DFT results

When orthorhombic CsFeO2 is calculated with r2SCAN+U, the energy above hull is 0.0 meV/atom and the density is 4.95 g/cm³.

When Ti2NbRh2Al5 [P4/mbm] is calculated with r2SCAN, the shear modulus is 91.3 GPa, the Young's modulus is 230 GPa, the Poisson ratio is 0.26, the density is 5.62 g/cm³, the hydrostatic bulk modulus is 157 GPa and the universal anisotropy index is 0.10.

We ran r2SCAN+U shifted to the HSE06 gap on YMoF6 [R-3] and found that its onset of direct absorption at 1 per μm is 4.75 eV, its computed onset above band gap is 0.11 eV, its onset of direct absorption at 10 per μm is 5.95 eV, its direct absorption at 589 nm is 0.00 per μm and its efficiency of an ideal solar cell 0.5 μm thick by direct absorption is 0.0 %.

When Ba4P2S [Fd-3m] is calculated with r2SCAN+rVV10 shifted to the HSE06 gap, the refractive index at long wavelengths is 2.32, the electronic permittivity is 5.36, the refractive index at 589 nm is 2.66, the onset of direct absorption at 1 per μm is 2.27 eV, the computed onset above band gap is 0.51 eV and the onset of direct absorption at 10 per μm is 2.66 eV.

We ran r2SCAN on ScCo2Si4 [Pnma] and found that its unscreened plasma energy of free electrons is 3.26 eV, its least unscreened plasma energy over polarisations is 1.73 eV, its lowest plasmon is 19.91 eV, its sunlight absorbed by an opaque piece is 50 %, its daylight through a 10 nm film is 21 % and its width of hyperbolic range is 0.00 eV.

When La2NiIrO6 [P-1] is calculated with r2SCAN+U, the nearest neighbours (Ir–O) is 1.99 Å, the nearest neighbours (Ni–O) is 2.03 Å and the nearest neighbours (La–O) is 2.36 Å.

When LaAgIn6 [Cmmm] is calculated with r2SCAN, the mean Bader charge (La) is 1.25 e, the mean Bader charge (Ag) is -0.41 e and the mean Bader charge (In) is -0.14 e.

When CsBiZn2Cl8 [R-3] is calculated with r2SCAN shifted to the HSE06 gap+SOC, the refractive index at long wavelengths is 1.90, the electronic permittivity is 3.62, the refractive index at 589 nm is 1.97, the birefringence at long wavelengths is 0.013, the birefringence at 589 nm is 0.016 and the Abbe number is 17.

We ran r2SCAN on La2Pd4AuSb3 [P-4m2] and found that its electrons per atom (filled shells, La 5d) is 2.1, its band centre from the Fermi level (filled shells, La 5d) is -2.43 eV, its electrons per atom (filled shells, La 4f) is 0.2, its band centre from the Fermi level (filled shells, La 4f) is -1.80 eV, its electrons per atom (filled shells, Pd 4d) is 9.3 and its band centre from the Fermi level (filled shells, Pd 4d) is -3.29 eV.

We ran r2SCAN+rVV10 on MnVTe4 [P2/m] and found that its nearest neighbours (Mn–Te) is 2.69 Å and its nearest neighbours (V–Te) is 2.71 Å.

We ran r2SCAN on Ca4YAg5 [P4/mmm] and found that its shear modulus is 17.9 GPa, its Young's modulus is 47.3 GPa, its Poisson ratio is 0.32, its density is 5.28 g/cm³, its hydrostatic bulk modulus is 44.3 GPa and its universal anisotropy index is 0.09.

We ran r2SCAN+rVV10 on K3Tl2NpS6 [C2/m] and found that its volume is 26 Å³ per atom.

When Y2PtGa8 [P4/mmm] is calculated with r2SCAN, the interband ε2 (3 eV) is 15 and the interband ε2 (5 eV) is 7.5.

We ran r2SCAN on Sc4Rh2Pt3 [C2/m] and found that its interband ε2 (0.5 eV) is 84, its interband ε2 (0.75 eV) is 59, its interband ε2 (1 eV) is 38, its interband ε2 (1.25 eV) is 24, its interband ε2 (1.5 eV) is 20 and its interband ε2 (2 eV) is 16.

We ran r2SCAN on Hf2ON2 [P1] and found that its bulk over shear modulus is 2.07, its longitudinal sound speed is 5.95 km/s, its transverse sound speed is 3.22 km/s, its mean sound speed is 3.60 km/s, its Debye temperature is 459 K and its minimum lattice thermal conductivity is 1.3 W/(m K).

We ran r2SCAN on CsCu3Sc2S5 [Cmcm] and found that its volume is 19 Å³ per atom.

When Ca5Zn4Ga [P4/mmm] is calculated with r2SCAN, the shear modulus is 24.6 GPa, the Young's modulus is 60.6 GPa, the Poisson ratio is 0.23, the density is 3.62 g/cm³, the hydrostatic bulk modulus is 37.7 GPa and the universal anisotropy index is 1.2.

We ran r2SCAN shifted to the HSE06 gap+SOC on Tl6CdI2Br6 [Fm-3m] and found that its refractive index at long wavelengths is 2.19, its electronic permittivity is 4.80, its refractive index at 589 nm is 2.36, its onset of direct absorption at 1 per μm is 2.68 eV, its computed onset above band gap is 0.18 eV and its onset of direct absorption at 10 per μm is 3.23 eV.

When C16H20Cl2CuN8O6 [P-1] is calculated with r2SCAN+rVV10, the volume is 9 Å³ per atom.

We ran r2SCAN on KCaBO3 [P63/mmc] and found that its quadrupole coupling size (Ca) is 1.35 MHz, its highest NQR line (Ca) is 0.290 MHz, its field gradient Vzz (B) is 2.71 ×10²¹ V/m², its field gradient's asymmetry (B) is 0.00, its quadrupole coupling size (B) is 2.66 MHz and its highest NQR line (B) is 1.33 MHz.

We ran r2SCAN on PdInIrO6 [P-31c] and found that its states at the Fermi level is 0.26 per eV per atom.

We ran r2SCAN on potassium strontium vanadate (KSrVO4) [P212121] and found that its shear modulus is 35.1 GPa, its Young's modulus is 89.0 GPa, its Poisson ratio is 0.27, its density is 3.72 g/cm³, its hydrostatic bulk modulus is 63.4 GPa and its universal anisotropy index is 0.06.

When Ce8TaS17 [C2/m] is calculated with r2SCAN, the mean Bader charge (Ce) is 1.97 e, the mean Bader charge (Ta) is 2.26 e and the mean Bader charge (S) is -1.06 e.

We ran r2SCAN on CsCl-type LaZn and found that its shear modulus is 27.3 GPa, its Young's modulus is 69.2 GPa, its Poisson ratio is 0.27, its density is 6.42 g/cm³, its hydrostatic bulk modulus is 49.6 GPa and its universal anisotropy index is 0.74.

We ran r2SCAN on TeO2 [Fdd2] and found that its electron mass (along b) is 0.61 m_e, its electron mass (along a) is 0.70 m_e and its electron mass (along c) is 0.83 m_e.

When Nb6AlSn [Pm-3] is calculated with r2SCAN, the absorption of a small sphere in water (400 to 700 nm) is 11 μm²/μm³ and the absorption of a small sphere in water (700 to 1350 nm) is 4.4 μm²/μm³.

We ran r2SCAN on TlY2F7 [Cmmm] and found that its volume is 17 Å³ per atom.

When BaCaAg [Pmm2] is calculated with r2SCAN, the magnetic moment is 0.0 μB per atom.

When PdAu3In [Cmcm] is calculated with r2SCAN, the states at the Fermi level per eV per atom of its element (Pd 4d) is 0.17, the states at the Fermi level per eV per atom of its element (Au 5d) is 0.087, the states at the Fermi level per eV per atom of its element (In 5s) is 0.13 and the states at the Fermi level per eV per atom of its element (In 5p) is 0.34.

We ran r2SCAN+SOC on Zr3Ni4As4 [I-42m] and found that its valence split off energy is 0.084 eV, its valence spin splitting is 0.00 meV, its valence spin splitting coefficient α is 0.07 eV Å, its conduction spin splitting is 0.00 meV and its conduction spin splitting coefficient α is 0.09 eV Å.

When SnH2I2 [C2/m] is calculated with HSE06, the computed least direct gap is 2.66 eV, the computed band gap with spin-orbit coupling is 2.06 eV and the computed least direct gap with spin-orbit coupling is 2.57 eV.

When RhGa5 [Cmcm] is calculated with r2SCAN, the absorption of a small sphere in water (400 to 700 nm) is 12 μm²/μm³ and the absorption of a small sphere in water (700 to 1350 nm) is 4.2 μm²/μm³.